When perovskite potassium copper fluoride [I4/mcm, no. 140] is calculated with DFT (r2SCAN), the cohesive energy is 3.87 eV per atom.